Computed values

DFT (r2SCAN) predicts that Ti₃NbSi₂ [Fmm2, #42] has an average distance d_avg from Nb to the 15 nearest atoms of 2.992 Å.